First-principles data

At the HSE level, RaCd₂As₂ (space group P3̄m1) shows a formation energy of -0.70 eV/atom. At the TPSSh level, ordered W₀.₇₅Mo₀.₂₅S₁.₅Se₀.₅ (space group P6̄m2) shows a calculated widest gap near the Fermi level of 0.632 eV and a calculated gap between filled and empty levels of 0.632 eV. According to vdW-DF-C09, FeRh₄Si₂ (space group R3̄m) has a density of states within about 0.2 eV of the Fermi level of 0.367 states/eV per atom, a spin polarisation near the Fermi level of -3.60 % and a largest spin moment on one atom of 3.067 μB. At the N12 level, a neutral O vacancy (6-fold site) in Sr₆NbO₈ (space group Fm3̄m) (30-atom cell, μi = μi(pure element)) shows a formation energy of 6.51 eV.